Computed values

Compound, Space group, Case, Functional, Largest lasting magnetic moment of any d shell in the paramagnetic regime [μ_B], Maximum equal-time d-shell moment [μ_B]
L12-ordered CoPt3, -, "Ta substitutional on Pt (Ta_Pt), substitution level 1/24", PBEsol+DMFT, 1.726, 1.949
Hf2Ti3VN6, "Pm, #6", "B substitutional on N (B_N) (next to 2 Hf, 2 Ti and 2 V), substitution level 1/12", PBEsol+DMFT, 0.938, 1.992